Compound & Space group & Method & V/N [Å3/atom] \\
\hline
orthorhombic InB3N3P & Amm2 & rev-vdW-DF2 & 19.6 \\
cubic GaFeMnMo & F-43m & DFT-PBEsol & 12.1 \\